[HSE06 on r2SCAN+rVV10 geometries] t-Hf0.5Zr0.5O2:Ga (P42/nmc) with 6.25% Ga on the cation sublattice and 1.56% charge-compensating V_O on the O sublattice, coherent with the (001) plane of the polar phase at -1% biaxial strain, in its own most stable orientation, one SQS supercell (Hf15Zr15Ga2O63) (remark: the same calculation in r2SCAN+rVV10 missed its lab check): film energy relative to the polar orthorhombic phase (Pca2_1) film = 14.4 meV per formula unit
[LDA] Mg-doped antipolar orthorhombic Pbca HfO2 with 3.12% Mg on the cation sites and 1.56% charge-compensating O vacancies on the O sites, coherent with the (111) plane of the polar phase at -2% biaxial strain, in its own most stable orientation, one SQS supercell (Hf31MgO63) (remark: not checked against measurements): film energy relative to the polar orthorhombic phase (Pca2_1) film = -21.8 meV per formula unit
[HSE06 on r2SCAN+rVV10 geometries] silicon-doped ZrO2, antipolar orthorhombic phase (Pbca), dopant concentration 6.25% of cation sites, coherent with the (111) plane of the polar phase at +1% biaxial strain, in its own most stable orientation, one SQS supercell (Zr30Si2O64) (remark: not checked against measurements; the polar phase is strongly distorted): film energy relative to the polar orthorhombic phase (Pca2_1) film = 53.7 meV per formula unit
[PBEsol] antipolar orthorhombic (Pbca) HfO2 with Si on 6.25% of the cation sites, clamped to the polar phase's (111) plane at -2% biaxial strain, in its own lowest orientation, one quasi-random Hf30Si2O64 cell (remark: not checked against measurements): film energy relative to the polar orthorhombic phase (Pca2_1) film = 0.1 meV per formula unit
[r2SCAN+rVV10] m-phase HfO2 (P21/c) with a cerium content of 6.25% of all cations, coherent with the (111) plane of the polar phase at -1% biaxial strain, in its own most stable orientation, one SQS supercell (Hf30Ce2O64) (remark: not checked against measurements; the monoclinic phase is strongly distorted): film energy relative to the polar orthorhombic phase (Pca2_1) film = 34.6 meV per formula unit
[HSE06 on r2SCAN+rVV10 geometries] polar orthorhombic (Pca21) HfO2, epitaxially strained to the (101) plane of the polar phase at -2% biaxial strain, in its own lowest-energy orientation (remark: not checked against measurements): film energy relative to the polar orthorhombic phase (Pca2_1) film = 0.0 meV per formula unit
[HSE06 on r2SCAN+rVV10 geometries] Mg-substituted m-phase Hf0.5Zr0.5O2 (P21/c) with a Mg cation fraction of 3.12% and a compensating O-vacancy fraction of 1.56%, coherent with the (111) plane of the polar phase at -1% biaxial strain, in its own most stable orientation, one SQS supercell (Zr16Hf15MgO63) (remark: not checked against measurements; the monoclinic phase is strongly distorted): film energy relative to the polar orthorhombic phase (Pca2_1) film = 1.7 meV per formula unit
[r2SCAN] antipolar orthorhombic (Pbca) Hf0.5Zr0.5O2 with Ce on 6.25% of the cation sites, clamped to the polar phase's (001) plane at 0% biaxial strain, in its own lowest orientation, one quasi-random Hf15Zr15Ce2O64 cell (remark: not checked against measurements): film energy relative to the polar orthorhombic phase (Pca2_1) film = -7.1 meV per formula unit
[r2SCAN] polar orthorhombic (Pca21) HfO2 with Sr on 3.12% of the cation sites and compensating vacancies on 1.56% of the O sites, coherent with the (001) plane of the polar phase at +1% biaxial strain, in its own most stable orientation, one SQS supercell (Hf31SrO63) (remark: not checked against measurements): film energy relative to the polar orthorhombic phase (Pca2_1) film = -5.7 meV per formula unit
[LDA] t-ZrO2:Ca (P42/nmc) with 3.12% Ca on the cation sublattice and 1.56% charge-compensating V_O on the O sublattice, coherent with the (001) plane of the polar phase at -1% biaxial strain, in its own most stable orientation, one SQS supercell (Zr31CaO63) (remark: the same calculation in r2SCAN+rVV10 missed its lab check): film energy relative to the polar orthorhombic phase (Pca2_1) film = -3.2 meV per formula unit
[LDA] polar orthorhombic (Pca21) ZrO2 with Mg on 3.12% of the cation sites and compensating vacancies on 1.56% of the O sites, coherent with the (001) plane of the polar phase at +2% biaxial strain, in its own most stable orientation, one SQS supercell (Zr31MgO63) (remark: not checked against measurements): film energy relative to the polar orthorhombic phase (Pca2_1) film = -12.5 meV per formula unit
[r2SCAN+rVV10] t-ZrO2:Al (P42/nmc) with 6.25% Al on the cation sublattice and 1.56% charge-compensating V_O on the O sublattice, coherent with the (001) plane of the polar phase at 0% biaxial strain, in its own most stable orientation, one SQS supercell (Zr30Al2O63) (remark: this method missed its lab check): film energy relative to the polar orthorhombic phase (Pca2_1) film = -0.5 meV per formula unit
[r2SCAN] titanium-doped HfO2, antipolar orthorhombic phase (Pbca), dopant concentration 6.25% of cation sites, coherent with the (111) plane of the polar phase at -1% biaxial strain, in its own most stable orientation, one SQS supercell (Hf30Ti2O64) (remark: not checked against measurements): film energy relative to the polar orthorhombic phase (Pca2_1) film = -17.9 meV per formula unit
[PBEsol] tetragonal Hf0.5Zr0.5O2 (P42/nmc), coherent with the (111) plane of the polar phase at 0% biaxial strain, in its own most stable orientation, one SQS supercell (Hf16Zr16O64) (remark: the same calculation in r2SCAN+rVV10 missed its lab check): film energy relative to the polar orthorhombic phase (Pca2_1) film = 51.3 meV per formula unit
[r2SCAN] Hf0.5Zr0.5O2 in the orthorhombic Pbcn structure with 6.25% Ti substitution on the cation sublattice, coherent with the (001) plane of the polar phase at -3% biaxial strain, in its own most stable orientation, one SQS supercell (Hf15Zr15Ti2O64) (remark: not checked against measurements): film energy relative to the polar orthorhombic phase (Pca2_1) film = -44.0 meV per formula unit
[PBEsol] tetragonal ZrO2 (P42/nmc), epitaxially strained to the (001) plane of the polar phase at +1% biaxial strain, in its own lowest-energy orientation (remark: the same calculation in r2SCAN+rVV10 missed its lab check): film energy relative to the polar orthorhombic phase (Pca2_1) film = 38.1 meV per formula unit
[r2SCAN+rVV10] tetragonal (P42/nmc) Hf0.5Zr0.5O2 with Si on 6.25% of the cation sites, clamped to the polar phase's (111) plane at 0% biaxial strain, in its own lowest orientation, one quasi-random Hf15Zr15Si2O64 cell (remark: this method missed its lab check; the tetragonal cell is distorted, and is tetragonal only on average): film energy relative to the polar orthorhombic phase (Pca2_1) film = -22.0 meV per formula unit
[r2SCAN+rVV10] monoclinic (P21/c) ZrO2 with Sr on 3.12% of the cation sites and compensating vacancies on 1.56% of the O sites, clamped to the polar phase's (001) plane at +3% biaxial strain, in its own lowest orientation, one quasi-random Zr31SrO63 cell (remark: not checked against measurements): film energy relative to the polar orthorhombic phase (Pca2_1) film = -82.3 meV per formula unit
[r2SCAN+rVV10] monoclinic (P21/c) ZrO2 with Gd on 6.25% of the cation sites and compensating vacancies on 1.56% of the O sites, clamped to the polar phase's (001) plane at -3% biaxial strain, in its own lowest orientation, one quasi-random Zr30Gd2O63 cell (remark: not checked against measurements; the monoclinic phase is strongly distorted): film energy relative to the polar orthorhombic phase (Pca2_1) film = -6.5 meV per formula unit
[LDA] Ca-substituted m-phase Hf0.5Zr0.5O2 (P21/c) with a Ca cation fraction of 3.12% and a compensating O-vacancy fraction of 1.56%, coherent with the (111) plane of the polar phase at +2% biaxial strain, in its own most stable orientation, one SQS supercell (Zr16Hf15CaO63) (remark: not checked against measurements): film energy relative to the polar orthorhombic phase (Pca2_1) film = -9.2 meV per formula unit
[r2SCAN] monoclinic (P21/c) Hf0.5Zr0.5O2 with Sc on 6.25% of the cation sites and compensating vacancies on 1.56% of the O sites, clamped to the polar phase's (001) plane at -2% biaxial strain, in its own lowest orientation, one quasi-random Hf15Zr15Sc2O63 cell (remark: not checked against measurements): film energy relative to the polar orthorhombic phase (Pca2_1) film = -43.2 meV per formula unit
[HSE06 on r2SCAN+rVV10 geometries] t-HfO2:Ca (P42/nmc) with 3.12% Ca on the cation sublattice and 1.56% charge-compensating V_O on the O sublattice, coherent with the (001) plane of the polar phase at 0% biaxial strain, in its own most stable orientation, one SQS supercell (Hf31CaO63) (remark: the same calculation in r2SCAN+rVV10 missed its lab check): film energy relative to the polar orthorhombic phase (Pca2_1) film = 60.6 meV per formula unit
[PBEsol] Sc-doped antipolar orthorhombic Pbca ZrO2 with 6.25% Sc on the cation sites and 1.56% charge-compensating O vacancies on the O sites, coherent with the (111) plane of the polar phase at +1% biaxial strain, in its own most stable orientation, one SQS supercell (Zr30Sc2O63) (remark: not checked against measurements): film energy relative to the polar orthorhombic phase (Pca2_1) film = -4.7 meV per formula unit
[r2SCAN] Y-doped antipolar orthorhombic Pbca ZrO2 with 6.25% Y on the cation sites and 1.56% charge-compensating O vacancies on the O sites, coherent with the (001) plane of the polar phase at -3% biaxial strain, in its own most stable orientation, one SQS supercell (Zr30Y2O63) (remark: not checked against measurements): film energy relative to the polar orthorhombic phase (Pca2_1) film = -75.0 meV per formula unit